Calculated properties

Crystal & Symmetry & Case & Theory & Remark & Result \\
\hline
amorphous Ta2O5 with 4.7 OH per nm² & - & O atom (in C8H20N2OTa; bonded to H and Ta) of the adsorbed product of the step O-Ta(NtBu)(NEt2)2* + H2O → O-Ta(NtBu)(NEt2)(OH)* + HNEt2 (earlier: Ta(NtBu)(NEt2)3 binds at O-H and loses NEt2 as HNEt2), coverage 0.79 per nm² & r2SCAN+rVV10 & one small patch, and a learned potential made the glass; the surface is metastable, as it has a lower form; the product may have lower forms & bond length O-H 0.96 Å; bond length O-Ta 1.91 Å; height above the adsorbate-free surface's top heavy atom 2.6 Å \\
diamond-cubic Ge & Fd-3m & Er on Ge's site, charge +1, Er relaxed off the site, no free-carrier scattering, 1e20 defects/cm³ & r2SCAN + T-matrix and Boltzmann transport & this method missed its lab check on dopants that give free carriers; rough, as its electronic state depends on the k-points; sensitive to a small gap between the defect's levels; its structure depends on the supercell's size & mean phonon-defect scattering rate from the force-constant change alone (0.5 THz) 0.20 ns⁻¹; mean phonon-defect scattering rate from the force-constant change alone (1 THz) 5.0 ns⁻¹; mean phonon-defect scattering rate from the force-constant change alone (1.5 THz) 92 ns⁻¹; mean phonon-defect scattering rate from the force-constant change alone (2 THz) 120 ns⁻¹; mean phonon-defect scattering rate from the force-constant change alone (3 THz) 90 ns⁻¹; mean phonon-defect scattering rate from the force-constant change alone (4 THz) 22 ns⁻¹ \\